First-principles data

Crystal, Symmetry, Method, Result
C7H8N2O3, No. 62, r2SCAN+rVV10, volume 8.7 Å³/atom
Cs2ZnHfS4, Fddd, r2SCAN+rVV10, nearest neighbours (Zn–S) 2.36 Å; nearest neighbours (Hf–S) 2.38 Å; nearest neighbours (Cs–S) 3.67 Å
SnAgGe2Se4, No. 42, DFT-r2SCAN, permittivity at 633 nm (ε1) 12; permittivity at 633 nm (ε2) 24
ZrSiAs, P4/nmm, DFT-r2SCAN, interband ε2 (0.5 eV) 28; interband ε2 (0.75 eV) 17; interband ε2 (1 eV) 15; interband ε2 (1.25 eV) 12; interband ε2 (1.5 eV) 11; interband ε2 (2 eV) 12